{"compound": "Co2PdSn4", "space_group": "R-3m, no. 166", "system": "biaxial ε∥ = +0.75%, (0001) plane", "method": "MACE-MPA-0 (machine-learned potential)", "volume [Å³/atom]": 19.5}
{"compound": "MgPbSn2Te4", "space_group": "P2/m", "system": "+4.5% biaxial strain in the (001) plane", "method": "r²SCAN", "volume [Å³/atom]": 33.1}
{"compound": "HgGa4P4Se", "space_group": "R3m, no. 160", "system": "biaxial ε∥ = +0.75%, (0001) plane", "method": "r2SCAN+D3(BJ)", "volume [Å³/atom]": 21.6}
{"compound": "CrGa2", "space_group": "P6/mmm, no. 191", "method": "HSE", "volume [Å³/atom]": 16.6}
{"compound": "Zr2GaSb3", "space_group": "P-4m2, no. 115", "method": "HISS+SOC", "volume [Å³/atom]": 22.1}
{"compound": "HfRuCoAl", "space_group": "F-43m, no. 216", "method": "HSEsol", "volume [Å³/atom]": 13.9}
{"compound": "MgTiIrZn", "space_group": "F-43m, no. 216", "method": "PET-OMAD-S (machine-learned potential)", "volume [Å³/atom]": 14.8}
{"compound": "ordered PbSe0.8Te0.2", "space_group": "R-3m, no. 166", "system": "at 4 GPa", "method": "HISS", "volume [Å³/atom]": 28.1}
{"compound": "AgBiOSe", "space_group": "P4/nmm, no. 129", "method": "GGA-PBEsol", "volume [Å³/atom]": 18.5}
{"compound": "CdIn2Se4", "space_group": "P-42m", "method": "r²SCAN", "volume [Å³/atom]": 29.3}
{"compound": "Ti3Co2Cu", "space_group": "P4/mmm", "system": "+3% biaxial strain in the (001) plane", "method": "GGA-PBEsol", "volume [Å³/atom]": 13.3}
{"compound": "MoWGe2Si2", "space_group": "Cmmm", "method": "GGA-PBEsol", "volume [Å³/atom]": 14.1}